Simulation summary

Formula, Symmetry, System, Theory, Remark, Result
HfAsO₄F, "C2/m, No. 12", "Vac_F⁰, 28-atom supercell", r2SCAN, -, M_tot per cell 1 μB; max. atomic spin moment m_s 0.184 μB
AlGa₂N₃, "P4̄m2, No. 115", "Vac_Ga⁰ (site 2 of 3), 48-atom supercell", r2SCAN, -, M_tot per cell 1 μB; max. atomic spin moment m_s 0.220 μB
Ge₄HfSnO₈, "P2/m, No. 10", "Vac_Ge⁰ (site 2 of 2), 42-atom supercell", EV93, -, M_tot per cell 2.001 μB
Zr2Sn2S3Se5, P3m1, "neutral Se vacancy (site 5 of 5), 36-atom cell", r2SCAN, "doubtful: the moment doesn't fit the electron count, so bands are partly filled on this k-mesh", M_tot per cell 1.621 μB; max. atomic spin moment m_s 0.299 μB
V₂Mg₂O₇, "C2/c, No. 15", "Va_V⁰, 44-atom supercell", r2SCAN, -, M_tot per cell 1 μB; max. atomic spin moment m_s 0.349 μB
chalcopyrite AgInS2, I-42d, "Sc substituting for Ag, 1 in 8", r2SCAN, "doubtful: the moment doesn't fit the electron count, so bands are partly filled on this k-mesh", M_tot per cell 0.886 μB; max. atomic spin moment m_s 0.277 μB
scheelite-type ScVO4, I41/a, "Cd substituting for V, 1 in 4", MS-B86bl, -, M_tot per cell 1 μB; max. atomic spin moment m_s 0.614 μB
GaAl3As4, R3m, "neutral Al vacancy (site 3 of 3), under -2% of biaxial strain in the (0001) plane ({111} on the underlying cubic axes), 32-atom cell", PBEsol, doubtful, M_tot per cell 0.175 μB; max. atomic spin moment m_s 0.023 μB
CuCa₂SrF₈, "P1̄, No. 2", "Cuᵢ⁰, 36-atom supercell", r2SCAN, -, M_tot per cell 2 μB; max. atomic spin moment m_s 0.524 μB
ZnCdS₂, "Cm, No. 8", "Vac_Cd⁰ (site 2 of 2), 32-atom supercell", LDA, "doubtful: the moment doesn't fit the electron count, so bands are partly filled on this k-mesh", M_tot per cell 0.961 μB; max. atomic spin moment m_s 0.216 μB
brownmillerite-type Al₂Ca₂O₅, -, "Cd_Al (4-fold site), substitution level 1/8", N12, "doubtful: the moment doesn't fit the electron count, so bands are partly filled on this k-mesh", M_tot per cell 0.778 μB; max. atomic spin moment m_s 0.127 μB
InCuSiO₄, "Imma, No. 74", "Bi_Si, substitution level 1/6", PBEsol+SOC, -, M_tot per cell 0.995 μB; max. atomic spin moment m_s 0.340 μB; largest orbital moment magnitude on any atom 0.024 μB